First-principles data

| compound | symmetry | system | functional | remark | result |
|---|---|---|---|---|---|
| niobium nitride | P-6m2, no. 187 | vacancy-mediated silver diffusion, Nb-site substitutional–vacancy pair, vacancy also on the Nb site | r2SCAN meta-GGA | - | QB(Ag, TS) from Bader charge analysis 0.26 e; magnetic moment of Ag at the transition state 0.02 μ_B; defect relaxation volume in the saddle-point configuration -2.0 Å3; shortest Ag–N separation in the transition-state geometry 2.19 angstrom; shortest Ag–Nb separation in the transition-state geometry 2.53 angstrom |
| ZrN | Fm-3m | He trapped at a vacancy of Zr, He next to 6 N | r2SCAN meta-GGA | not checked against measurements | ZPE-uncorrected E_bind(He_i–vacancy) with attraction taken as positive 3.34 eV; interstitial He–vacancy binding energy including zero-point energy (positive = attractive) 3.39 eV |
| bare GaAs(110) with an in-plane strain of +3.0% | - | reaction Ga(CH3)3(g) → Ga(CH3)2* + CH3* (dissociative adsorption; Ga(CH3)2 goes to the As atom and CH3 to the Ga atom) at two bonded surface atoms (bare Ga and bare As), periodic surface cell, 1.44 nm² | r²SCAN+rVV10 | - | product-state bond length of the newly formed Ga–As bond 2.42 angstrom; product-state bond length of the newly formed C–Ga bond 1.97 angstrom |
| Mg3CdTe4 | P-43m | Bi on Te's site, an ordered alloy | r²SCAN+rVV10 | - | d_min(Bi–Te), q = +3 3.03 angstrom; displacement of Bi from the lattice site in charge state +3 1.51 angstrom; d_min(Bi–Mg), q = +2 2.95 angstrom; displacement of Bi from the lattice site in charge state +2 0.99 angstrom |
| GaAs (F-43m) with B replacing 1.56% of the Ga atoms (3.4×10²⁰ cm⁻³) | - | periodic neutral impurities, r2SCAN lattice of the undoped host, spin-orbit coupling neglected | LAK on r²SCAN geometries | not checked against measurements | energy separation of the L valley from the lowest conduction band minimum in the undoped crystal 0.271 eV; L-valley energy shift with respect to the CB edge due to doping 0.039 eV |
| InAl3P4 | P-43m | Sr on In's site, an ordered alloy | HSE06 hybrid DFT | - | d_min(Sr–P), q = +3 2.92 angstrom; displacement of Sr from the lattice site in charge state +3 0.85 angstrom; d_min(Sr–P), q = +2 2.88 angstrom; displacement of Sr from the lattice site in charge state +2 0.76 angstrom; d_min(Sr–P), q = 0 2.80 angstrom; displacement of Sr from the lattice site in charge state 0 0.36 angstrom |
| aluminum nitride | - | Hf_Al-Hf_Al associate, charge 0, spin 1, about Cs symmetry, nucleus: Al with 4 N at 1.80 to 1.90 Å, 3.28 Å from the atom with the most spin | DD-PBE0 on HSE06 geometries | the ground state is unsure | ²⁷Al nuclear quadrupole coupling constant (NQCC) 3.48 MHz; site spin magnetisation (Voronoi-cell integration) 0.020 electrons |
| cluster of 6 Pd atoms on the bare TaC(100) surface | - | prior to any reaction with the substrate | DFT (PBEsol) | the same calculation in r2SCAN+rVV10 missed its lab check | heaped or upright form energy, taken relative to the flat-lying form 0.28 eV |
| monoclinic ZrO2 | P21/c | S on O's site, charge -1, spin 1/2, on the O site with 3 Zr at a mean 2.09 Å, about C1 symmetry, nucleus: Zr with 7 O at 2.06 to 2.30 Å, 5.63 Å from the atom with the most spin | PBEsol on HSE06 geometries | hardly checked against measurements for such a metal; the orbital term is left out, and may be large; the isotropic part lacks core polarization | axial hyperfine parameter b of ⁹¹Zr (defined by A∥ = a + 2b) 0.45 MHz |
| otherwise adsorbate-free GaN(10-10) surface | - | reaction H2(g) + Cl* → H* + HCl(g) (exchange with a surface group; the molecule's H atom bonds to the surface group's Cl atom, and the rest of the molecule stays on the surface) at a surface Ga atom, neighbouring N atom carrying H, lateral cell area 1.32 nm² | r²SCAN+rVV10 | not checked against measurements; the products lie above the transition state; the saddle covers only part of the step | activation energy with respect to the adsorbed reactant 0.64 eV; transition-state energy relative to the separated reactants 0.45 eV; max(Ej − Ei) over all states i and later states j of the reaction path, including the desorbed state 1.43 eV |
| ZnInGaO4 | R3m | Sr on Ga's site, ordered model, charge -1, no free-carrier scattering, averaged over directions | r²SCAN + T-matrix and Boltzmann transport | this method missed its lab check on dopants that give free carriers; the defect's scattering is probably a little low; the real, disordered material conducts heat much less well | lattice heat conductivity for 1 × 10¹⁷ defects per cubic centimetre at room temperature 24.0 W/m·K; κL at room temperature with 1 × 10¹⁸ defects/cm³ 23.8 W/m·K; phononic thermal conductivity at room temperature with 1 × 10¹⁹ defects per cubic centimetre 22.7 W/m·K; phononic thermal conductivity at room temperature with 1 × 10²⁰ defects per cubic centimeter 18.2 W/m·K; lattice part of the thermal conductivity at room temperature with 1 × 10²¹ defects per cm³ 10.5 W/m·K |
| reaction Ru(tmm)(CO)3* + O* → Ru(CO)3* + CH2C(CH2)CH2O* on Ru(10-15) precovered with 8.9 O per nm² | - | 1.69 nm² cell, tmm: trimethylenemethane | optB88-vdW//rev-vdW-DF2 | the same calculation in rev-vdW-DF2 missed its lab check on clean surfaces' barriers; the layer rearranges into a higher form than its reference, and a lower one may exist; an adsorbed state may be short-lived; the layer rearranges into a lower form than its reference; the layer has a lower arrangement that the search missed; the barrier may be far too high, as the path may not begin at the reactant's lowest pose; the search may have missed a lower arrangement of the layer; the barrier may be too low, as DFT didn't follow the whole path; DFT didn't follow the whole path | Ea relative to separately adsorbed reactants 2.17 eV |
| zircon (ZrSiO4) | - | F_O-V_O associate, charge -2, spin 1/2, about Cs symmetry, nucleus: O with 1 Si at 1.63 Å and 2 Zr at 2.06 to 2.34 Å, 2.34 Å from the atom with the most spin, mean of 2 alike | HSE06 hybrid DFT | - | oxygen-17 hyperfine interaction tensor eigenvalue closest to zero 1.59 MHz; ¹⁷O A-tensor eigenvalue of intermediate magnitude 1.69 MHz; ¹⁷O HFC principal value Aii (greatest in magnitude) -5.00 MHz; core correction A1c to the ¹⁷O Fermi-contact hyperfine coupling 1.21 MHz |
| gallium phosphide | - | Ir_Ga, spin magnetic moments of 0 and 1 μB in charge states 0 and -1, respectively, metastable in charge state -1 | HISS | the spin is unsure; such barriers missed their lab check, and real ones can be far lower | Marcus barrier height for electron trapping at the defect with charge 0 1.31 eV; activation barrier for capture of a hole at charge -1, Marcus model 2.07 eV |
| near-interfacial aluminum vacancy in the Al2O3/Al0.25Ga0.75N(0001) system | - | 0.8 Å into the Al0.25Ga0.75N from interface 1, the Ga face, (0001), of Al0.25Ga0.75N against Al2O3, at a site bonded to 3 N + 1 O, Fermi level at the VBM of Al0.25Ga0.75N, against fcc Al | r2SCAN meta-GGA | one site in one model; the defect moves or rebonds away from this site; includes a wider rearrangement of the stack; not converged with the cell's size; not checked against measurements | E_f (q = +4) 6.03 eV; E_f (q = +3) 5.68 eV |
| amorphous Ga-Zn-O with Ga:Zn = 1:5 | - | O atom (of a hydroxyl; neighbours Zn at 2.02 Å (which has 4 O), Zn at 2.06 Å (5 O), Zn at 2.06 Å (4 O); H at 0.975 Å; 0.97 Å from the defect) at interstitial H (charge +1; as a hydroxyl; nearest metals Zn at 2.4 Å, Zn at 2.4 Å, Zn at 2.5 Å, Zn at 2.6 Å and Zn at 2.8 Å) | LAK on r²SCAN geometries | such values missed their lab check; a learned potential made the glass; includes a lasting rearrangement of the glass | oxygen-17 quadrupolar coupling C_Q -6.32 MHz; electric field gradient asymmetry parameter 0.15 |